DFT results

formula  symmetry  case  functional  result
rhombohedral KNbO3  R3m  -0.5% biaxial strain in the (10-10) plane  hybrid DFT (HSE06)  theoretical electronic band gap 3.54 eV
orthorhombic GeTiO4  C2221  -  hybrid DFT (HSE06)  theoretical lowest direct band-gap energy E_dir 6.298 eV
orthorhombic ZrNbN2  Pmmn  -  HISS+SOC  theoretical electronic band gap 0.00 eV
InAl2PBi2  P3m1  -  DFT (r2SCAN)  formation enthalpy -0.07 eV atom⁻¹